Simulation summary

Calculations on Zn$_{2}$Sn$_{2}$AsP$_{3}$ [C2, #5] with G0W0@r²SCAN (with r²SCAN's spin-orbit coupling added) yield a minimum vertical band gap from one-shot GW with spin-orbit coupling of 1.37 eV and a theoretical energy of the minimum direct gap above E$_{g}$ in G₀W₀ with SO coupling of 0.00 eV. Calculations on ZrMoN2 [P63/mmc] (temperature: 300) with DFT-HSE06 yield a HSE06-BTE ratio of four-phonon to total scattering for heat-conducting modes at room temperature of 3.8 % and a cutoff MFP giving half of the total lattice thermal conductivity at room temperature by the BTE with the HSE06 hybrid functional of 86.9 nm. Calculations on the (11-1) surface of Ag2TeS2 [C2/m] with r²SCAN+rVV10 yield a γ$_{surf}$ of 0.3 J/m². With PBE0, we obtain for β-Y2Si2O7 [C2/m] an electronic contribution to the dielectric constant of 2.93, a lowest zone-center optical phonon frequency of 115 1/cm and a highest zone-centre vibrational frequency including the LO shift of 1155 1/cm. With r²SCAN+U, we obtain for α-CoV$_{2}$O$_{6}$ [C2/m, #12] a modulus of rigidity (G) of 39 GPa and a Young's modulus of 96 GPa. Calculations on brownmillerite Sr$_{2}$ScGaO$_{5}$ with Boltzmann equation in r²SCAN yield a r2SCAN BTE coherent share of κ$_{lat}$ at room temperature of 18.94 %, a lattice thermal conductivity anisotropy ratio κ$_{max}$/κ$_{min}$ at room temperature (BTE, r2SCAN) of 1.03, a smallest principal value of the lattice thermal conductivity tensor at room temperature from the Boltzmann transport equation with r²SCAN of 3.05 W/m-K, a mean phonon Γ/ω at room temperature (r2SCAN BTE) of 3.25 % and a Tr(κ$_{L}$)/3 (r2SCAN, T = 300 K) of 3.11 W/m-K. With DFT-r2SCAN, we obtain for LaAlGe2 [P-3m1] a theoretical density of 5.60 g cm⁻³, an energy relative to competing phases of 5 meV per atom, a cohesive energy (E$_{coh}$) of 4.45 eV per atom and a density of states at the Fermi level of 0.38 per eV per atom. Calculations on the ZnSe (10-12) surface [P6$_{2}$22, #180] with r²SCAN+rVV10 yield an ionisation energy of 6.0 eV. As measured, ZnSe (phase not stated) has an ionisation energy of 6.82 eV (photothreshold). With DFT-r2SCAN, we obtain for MgPdTe [F-43m, #216] a ΔE$_{f}$ of -0.7 eV per atom. With DFT-r2SCAN, we obtain for Cd$_{3}$Hf$_{2}$O$_{7}$ [Cmc2$_{1}$, #36] a V/N of 13 A^3/atom. Calculations on AgAuO2 [P21/c] with HSE06 with spin-orbit coupling yield an E$_{inv}$ (HSE06, negative for inverted bands) of 2.91 eV, an E$_{g}$ (HSE06+SOC) of 1.84 eV and a topological bandgap E$_{g}$,topo (HSE06) of 0.00 eV. Calculations on monoclinic CuF2 [P21/c] with r²SCAN+U yield a ΔE$_{f}$ of -1.9 eV per atom. In the lab, it shows a formation enthalpy of -542.7 kJ/mol (298 K). With DFT-r2SCAN, we obtain for YAlTeO$_{6}$ [P-31c, #163] a V/N of 12 A^3/atom. With DFT-r2SCAN, we obtain for Ir a modulus of rigidity (G) of 239 GPa and a Young's modulus of 593 GPa. When it is measured, the shear modulus is 220 GPa (fcc) and the Young's modulus is 515 GPa (fcc). Calculations on the Ti$_{4}$Ge$_{3}$Si (012) surface [P2$_{1}$/m, #11] with DFT-r2SCAN yield a work function Φ of 4.1 eV. Calculations on the MgZr$_{5}$Ru$_{6}$ (0001) surface [P-3m1, #164] with DFT-r2SCAN yield a work function Φ of 3.9 eV.